Crystal; Space group; Case; Method; Remark; Result
CdPt₅Pd₂; I4/mmm, tetragonal; +3.6% shear strain between [001] and [100]; LDA; -; electronic DOS in a window of about ±0.2 eV centered on the Fermi energy 1.206 states/eV per atom
In₂AgAu₃Sn₃; P3m1, trigonal; on the lattice of In2CuAu3Sn3; LDA; doubtful; electronic DOS in a window of about ±0.2 eV centered on the Fermi energy 0.294 states/eV per atom
LuNi5; P6/mmm; -; PBEsol; -; "electronic DOS in a window of about ±0.2 eV centered on the Fermi energy 1.088 states/eV per atom; spin polarization P close to the Fermi level -18.35 %; max. atomic spin moment m_s 0.321 μ_B"
Fe5Ga2Si; I4/mmm; -; PBEsol; -; "electronic DOS in a window of about ±0.2 eV centered on the Fermi energy 0.720 states/eV per atom; spin polarization P close to the Fermi level 51.53 %; max. atomic spin moment m_s 2.126 μ_B; magnetocrystalline anisotropy energy (MAE, easy axis positive) 0.034 meV atom⁻¹; magneto-crystalline anisotropy energy (MAE) per volume (positive values favour an easy axis) 0.497 MJ/m³; orbital magnetic moment μ_L of the most magnetic species 0.003 μ_B"
MgZrPd₂; Fm-3m, cubic; -; LAK; -; "electronic DOS in a window of about ±0.2 eV centered on the Fermi energy 0.635 states/eV per atom; ⟨v_F⟩ 5.321 10⁵ m/s"
Hf₂Mn₃Fe; R-3m, rhombohedral; +2.25% biaxial strain in the (10-10) plane, other dimensions held; PBEsol; doubtful: the average over energy may be far from the value at the Fermi level itself, and can even change the other way; electronic DOS in a window of about ±0.2 eV centered on the Fermi energy 0.948 states/eV per atom
Ni3In; P63/mmc; +4.5% biaxial strain in the (0001) plane; HSE06; -; "electronic DOS in a window of about ±0.2 eV centered on the Fermi energy 0.324 states/eV per atom; spin polarization P close to the Fermi level -32.75 %; max. atomic spin moment m_s 0.709 μ_B"
Ba6MgPbO2; Fm-3m; -; r²SCAN; -; electronic DOS in a window of about ±0.2 eV centered on the Fermi energy 0.872 states/eV per atom
V2IrNi2Si4; P3m1; +2% uniaxial strain along [0001]; vdW-DF-C09; -; "electronic DOS in a window of about ±0.2 eV centered on the Fermi energy 0.573 states/eV per atom; spin polarization P close to the Fermi level 39.48 %; max. atomic spin moment m_s 0.636 μ_B"
FeIn₂; Fddd, orthorhombic; -; PBEsol; not the ground state; "electronic DOS in a window of about ±0.2 eV centered on the Fermi energy 0.858 states/eV per atom; spin polarization P close to the Fermi level -54.37 %; max. atomic spin moment m_s 2.053 μ_B"
BaAlBr₆; Fm-3m, cubic; -; MS-B86bl; -; electronic DOS in a window of about ±0.2 eV centered on the Fermi energy 1.490 states/eV per atom
Hf₂Zr₃N₄; P-3m1, trigonal; +3% biaxial strain in the (0001) plane, other dimensions held; r²SCAN; doubtful: the average over energy may be far from the value at the Fermi level itself, and can even change the other way; electronic DOS in a window of about ±0.2 eV centered on the Fermi energy 0.433 states/eV per atom
NiAu3; I4/mmm; -; rMS-RPBEl; doubtful: the average over energy may be far from the value at the Fermi level itself, and can even change the other way; electronic DOS in a window of about ±0.2 eV centered on the Fermi energy 0.602 states/eV per atom
Ir₃NiCu₂; P4mm, tetragonal; -; PBEsol; -; electronic DOS in a window of about ±0.2 eV centered on the Fermi energy 0.964 states/eV per atom
CoB; Pnma, orthorhombic; -; mBEEF; -; electronic DOS in a window of about ±0.2 eV centered on the Fermi energy 0.176 states/eV per atom
HfW₃C₂N₂; R-3m, rhombohedral; -; PBEsol; -; "electronic DOS in a window of about ±0.2 eV centered on the Fermi energy 0.545 states/eV per atom; polycrystalline shear modulus in the Voigt-Reuss-Hill approximation 74.50 GPa; Hill Young's modulus E_H 208.3 GPa; elastic constant C11 469.8 GPa; elastic constant C12 241.0 GPa; elastic constant C13 306.1 GPa"
WRu₈; I4/mmm, tetragonal; +1.5% shear strain between [001] and [110]; r²SCAN; -; "electronic DOS in a window of about ±0.2 eV centered on the Fermi energy 1.044 states/eV per atom; E_strain 2.264 meV atom⁻¹; tangential stress 3.517 GPa"
LuFeNO; P4/mmm; -; r²SCAN; doubtful: the run may have ended in a false, metastable or unconverged electronic or spin state; "electronic DOS in a window of about ±0.2 eV centered on the Fermi energy 0.404 states/eV per atom; ⟨v_F⟩ 1.826 10⁵ m/s; spin polarization P close to the Fermi level -99.64 %"
Ga₇Bi₂; P-31m, trigonal; -; PBEsol; -; electronic DOS in a window of about ±0.2 eV centered on the Fermi energy 0.438 states/eV per atom
Zr₄RhPdP₂; Pm, monoclinic; -; r²SCAN; -; electronic DOS in a window of about ±0.2 eV centered on the Fermi energy 0.618 states/eV per atom
ZrSi₂; P6₄22, hexagonal; on the lattice of TaSi2; SCAN; -; electronic DOS in a window of about ±0.2 eV centered on the Fermi energy 0.400 states/eV per atom
Pd6Mg2B; Fm-3m; -; mBEEF; -; electronic DOS in a window of about ±0.2 eV centered on the Fermi energy 0.340 states/eV per atom
In₄AlN₃As₂; Cm, monoclinic; on the lattice of In4AlN3P2; PBEsol; -; electronic DOS in a window of about ±0.2 eV centered on the Fermi energy 0.071 states/eV per atom
ordered PbGe₀.₂Sn₀.₈; R3m, rhombohedral; -; mTASK; -; electronic DOS in a window of about ±0.2 eV centered on the Fermi energy 0.151 states/eV per atom